Calculated properties

LAK on r2SCAN geometries run on amorphous oxide of In and Zn in the atomic ratio 1:1, Zn atom (bonded to 4 O; 3.41 Å from the defect) at an O vacancy (charge +2; the missing O was bonded to 3 In and 1 Zn; nearest metals Zn at 2.1 Å, In at 2.2 Å, In at 2.5 Å, In at 2.7 Å and Zn at 3.4 Å) (remark: such values missed their lab check; a learned potential made the glass) finished: ⁶⁷Zn quadrupole coupling constant (C_Q) = 15.3 MHz
r2SCAN+rVV10 on r2SCAN geometries run on an extra Co atom in hydrogenated amorphous silicon carbonitride (SiCN:H) with 39% H, mean over cells' lowest sites (remark: not checked against measurements; the glass is a bond-switching model; charge or spin leaves the guest in some cells; inside a band) finished: (3+/2+) thermodynamic transition level above the valence band edge = -1.20 eV
RPBE on rescaled rev-vdW-DF2 geometries run on Ge-doped Ir(100) (one substitutional Ge in the topmost layer) (remark: the same calculation in rev-vdW-DF2 missed its lab check on pure metals; the real surface reconstructs, unlike this one) finished: Ge_Ir defect formation energy with chemical potentials from solid Ge and solid Ir = -1.06 eV, ΔE_seg (this site minus the equivalent site at 3.8 Å depth) = -1.60 eV
HSE06-D3(BJ)//r2SCAN+rVV10 run on amorphous SiO2 with 4.1 OH per nm², reaction [CHO2]* + Ru(tmm)(CO)3 → [CHO2]Ru(tmm)(CO)2* + CO (Ru(tmm)(CO)3 = tricarbonyl(trimethylenemethane)ruthenium) at a full inhibitor layer of HCOOH (bound by HCOOH + OH* → CHO2* + H2O; 4.1 per nm²), less one molecule per cell,, 1.45 nm² cell (remark: not checked against measurements; an unconfirmed saddle; one patch of a glass that a learned potential made; the slab has a lower form) finished: TS energy relative to separated reactants = 1.19 eV, E_TS − E_IS, with the adsorbed state as initial state (IS) = 1.78 eV
PBEsol on HSE06 geometries run on 4H-SiC (space group P63mc), B on C's site next to N on C's site, 4H polytype, charge +1, spin 1/2, on the hexagonal site of C and the quasi-cubic site of C, about C1 symmetry, nucleus: N with 4 Si at 1.89 to 1.91 Å, part of the defect, 3.09 Å from the atom with the most spin finished: a_iso(¹⁴N) = -0.19 MHz, dipolar hyperfine coupling T of ¹⁴N (A∥ = A_iso + 2T) = 0.34 MHz, ¹⁴N nuclear quadrupole coupling constant = -0.31 MHz, Voronoi spin population of the atom = 0.005 electrons
DFT (r2SCAN) run on Ru (space group P63/mmc), free-standing 1.71 nm thick (0001) film, 8 atomic layers, with 7.9 H atoms/nm² adsorbed in an ordered layer on the top face (remark: not checked against measurements) finished: adsorption energy per H atom relative to ½ H2 (negative = bound, no ZPE) = -0.66 eV
a collision-limit estimate on ωB97M-V//PBE0-D3(BJ) run on the gas-phase reaction TaI5 → TaI4 + I (remark: not checked against measurements; unsure, as CCSD(T) disagrees) finished: log₁₀ of the upper-bound high-pressure-limit rate coefficient in s⁻¹ at 200 °C = 0.5, log₁₀ of the upper-bound high-pressure-limit rate coefficient in s⁻¹ at 300 °C = 3.4, log₁₀ of the upper-bound high-pressure-limit rate coefficient in s⁻¹ at 400 °C = 5.4
DFT (r2SCAN) run on P42/nmc HfO2 containing 6.25 cation% Al, 3.12 cation% Ce and compensating vacancies on 1.56% of O sites, zero pressure, one Hf29Al2CeO63 SQS (remark: not checked against measurements; the tetragonal cell is distorted, and is tetragonal only on average) finished: computed VBM–CBM gap (counting any defect levels) = 2.4 eV
HSE06 ΔSCF on r2SCAN geometries run on amorphous oxide of In and Ga in the atomic ratio 1:2, O atom (neighbours Ga at 1.80 Å (which has 5 O), Ga at 1.89 Å (6 O), In at 2.14 Å (6 O)), pristine structure from quench run 2 (remark: not checked against measurements; a learned potential made the glass) finished: ΔBE(O 1s) relative to the O mean in the defect-free film = -0.51 eV
PBEsol on r2SCAN geometries run on Re_W in a-W2N, averaged over the different sites (remark: not checked against measurements; a learned potential made the glass) finished: energy of substitution with Re and W chemical potentials taken from the bulk elements = 0.04 eV
RPBE on rescaled PBEsol geometries run on Rh (space group Fm-3m), ledge along [010] on the (100)-oriented surface, non-reconstructed (501) vicinal slab, 1 ML step height, 9.4 Å terrace width (remark: such dipoles came out smaller than the few measured ones) finished: step-induced dipole moment μ per edge repeat (μ > 0 lowers the work function) = 0.215 D
optB88-vdW//rev-vdW-DF2 run on (110) facet of CoAl, Al/Co-terminated, with adsorbed AlF, lateral cell area: 0.91 nm² (remark: not checked against measurements) finished: mean adsorption energy (per adsorbate, negative for favorable adsorption) at a surface density of 1.1 nm⁻² = -2.75 eV, mean adsorption energy (per adsorbate, negative for favorable adsorption) at a surface density of 6.6 nm⁻² = -2.86 eV, mean adsorption energy (per adsorbate, negative for favorable adsorption) at a surface density of 8.8 nm⁻² = -2.86 eV, mean adsorption energy (per adsorbate, negative for favorable adsorption) at a surface density of 9.9 nm⁻² = -2.76 eV, mean adsorption energy (per adsorbate, negative for favorable adsorption) at a surface density of 11.0 nm⁻² = -2.63 eV, mean adsorption energy (per adsorbate, negative for favorable adsorption) at a surface density of 12.1 nm⁻² = -2.45 eV
PBE0-D3(BJ) run on gaseous GeMe3(StBu) finished: Ge-C bond distance, center to ligand = 1.950 Å, Ge-S bond distance, center to ligand = 2.232 Å, intrinsic atomic orbital charge on the central Ge = 0.93 e, central-atom Ge charge from Bader charge analysis = 1.58 e
r2SCAN+rVV10 run on OH/H-terminated Ge(100)-(2×1) (one of each per dimer, all OH on the same side of the dimer row), band of the bend of GeH bonded to three Ge (2 modes per cell) at the reacting site after the step O-H* + MoO2Cl2 → O-MoO2Cl* + HCl, A_cell = 1.3 nm² (remark: the product may have lower forms) finished: ν̃_harm of the band's lowest-wavenumber component = 542 1/cm, max. harmonic freq. in the band = 566 1/cm
harmonic transition-state theory on rev-vdW-DF2 run on *Ti(NH2)F2 → *Ti(NH)F2 + *H on the N/Ti-terminated TiN(100) facet (remark: this method missed its lab check on barriers) finished: log10(k_f/s⁻¹) at 200 °C = 4.6, log10(k_f/s⁻¹) at 300 °C = 6.0, log10(k_f/s⁻¹) at 400 °C = 7.0, log10 of the reverse rate constant in s⁻¹ at 300 °C, per site at unit coverages = 8.2
r2SCAN on r2SCAN+rVV10 geometries run on TiSi2(001) (Strukturbericht C54, clean surface), surface Ti atom (bonded to 6 Si, and to N of the adsorbate; 0.1 Å below the adsorbate-free surface's top heavy atom) beside reacted NO (split into N (on Si and Ti) and O (on Si and Ti)), θ = 0.64 nm⁻² (remark: the thin slab distorts; the surface is metastable, as it has a lower form; other products may be lower) finished: ground-state Bader charge of Ti = 1.26 e, Bader charge on Ti in the core-hole state, including the charge of the hole = 0.87 e
rev-vdW-DF2//r2SCAN+rVV10 run on β-ZrF4(100) slab, reaction Zr(OiPr)3* + F* → Zr vacancy + ZrF(OiPr)3(g) at a top Zr atom (originally bonded to 6 F), A = 1.54 nm² per surface cell (remark: not checked against measurements; a state may be metastable) finished: energy cost of releasing the etch product from the surface into the gas phase = 3.03 eV
ωB97M(2)//PBE0-D3(BJ) run on gas-phase reaction Al(CH2CHCH2)I2 → AlI + CH2CHCH2I (remark: the same calculation in ωB97M-V missed its lab check on main-group barriers; the saddle lies below the separated products; a bond opens before this saddle, over an unknown barrier) finished: single-step activation enthalpy at 298 K = 244.1 kJ/mol
HSE06 ΔSCF on r2SCAN geometries run on OZn, pair made of substitutional Mg on the Zn site and substitutional Ga on the Zn site, charge +1, atom: Mg with 4 O at 1.95 to 2.00 Å, part of the defect (remark: such values missed their lab check, which had only other elements; the frozen core may make Mg's shifts 10 to 20% too large) finished: Mg 2p BE shift referenced to the magnesium-on-zinc defect with charge 0 = 0.59 eV
r2SCAN+rVV10 with HSE06 band edges run on InSb, As interstitial defect, best-case growth conditions for incorporation, μ_As = -0.32 eV with the elemental standard state as zero (remark: an unsure finite-size correction; a lower state may be missing; not checked against measurements) finished: E_form at the VBM (q = +1) = 2.08 eV, E_form at the VBM (q = -1) = 3.34 eV, defect formation enthalpy with the Fermi energy at midgap = 2.26 eV
LAK on r2SCAN geometries run on a-InGaZnO4 model prepared by cooling at 270 K/ps, Ga atom (bonded to 4 O; 3.00 Å from the defect) at interstitial H (charge -1; as H on metal; nearest metals Zn at 1.6 Å, In at 2.1 Å, Ga at 2.3 Å, Ga at 2.9 Å and Ga at 3.0 Å) (remark: such values missed their lab check; a learned potential made the glass; usually not the lowest form at this charge) finished: gallium-71 quadrupolar coupling C_Q = -21.3 MHz
RPBE//rev-vdW-DF2 run on dissociation of SiCl2N(C(CH3)(NCH3))(CH3)* into Me-amd* and SiCl2* on the Si-terminated IrSi(011) surface (axes b < a < c), Me-amd: N,N'-dimethylacetamidinate finished: forward barrier E_a,fwd, referenced to the adsorbed reactant = 0.98 eV
ωB97X-D3(BJ) run on gaseous NiOBr⁻, triplet, anion of: bromooxonickel finished: vibrational wavenumber in the harmonic approximation (mode 1 out of 4, lowest first) = 123 1/cm, vibrational wavenumber in the harmonic approximation (mode 2 out of 4, lowest first) = 125 1/cm, vibrational wavenumber in the harmonic approximation (mode 3 out of 4, lowest first) = 248 1/cm, vibrational wavenumber in the harmonic approximation (mode 4 out of 4, lowest first) = 888 1/cm
r2SCAN-D4//ωB97X-D3(BJ) run on gas-phase dissociation SbMe2(NHMe) → SbMe2 + NHMe (remark: not checked against measurements) finished: bond dissociation energy (BDE) at 0 K = 2.26 eV